{"formula": "methylated amorphous SiO2 (a model of SiOCH), with 2.8 Si-CH3 and 1.4 OH per nm²", "case": "inhibitor layer of (tert-butyl)(dimethylamino)dimethylsilane (bound by SiMe2(tBu)(NMe2) + H* → SiC6H15* + C2H7N), 1.45 nm² cell", "xc": "optB88-vdW//r2SCAN+rVV10", "remark": "r2SCAN+rVV10 missed its lab check on layers' densities and losses; one more molecule would fit; one patch of a glass that a learned potential made; the slab may have a lower form", "saturation coverage, until sites run out or further molecules gain over 0.6 eV less than the first [molecules per nm²]": 0.7}
{"formula": "amorphous HfO2 film surface with an areal OH density of 6.7/nm²", "case": "inhibitor layer of (dimethylamino)trimethylsilane (bound by SiMe3(NMe2) + H* → SiC3H9* + C2H7N), simulation cell cross-section 1.19 nm²", "xc": "ωB97M-V//r2SCAN+rVV10", "remark": "r2SCAN+rVV10 missed its lab check on layers' densities and losses; one patch of a glass that a learned potential made; sensitive to the site", "saturation coverage, until sites run out or further molecules gain over 0.5 eV less than the first [molecules per nm²]": 3.3}
{"formula": "bare Ru(0001) slab", "case": "inhibitor layer of 1,2-ethanedithiol (bound by ethanedithiol → C2H5S2* + ½ H2), simulation cell cross-section 1.57 nm²", "xc": "rev-vdW-DF2//r2SCAN+rVV10", "remark": "r2SCAN+rVV10 missed its lab check on layers' densities and losses", "saturation coverage, until sites run out or further molecules gain over 2.0 eV less than the first [molecules per nm²]": 3.8}